Calculated properties

Q: What does HSE06 give for wurtz-stannite Ag2ZnSiS4 ((001) plane strained biaxially by -2%)?
A: The calculated band gap is 2.6 eV.
Experiment gives unstrained Ag2ZnSiS4 (monoclinic, Pc) a band gap of 3.28 eV (direct).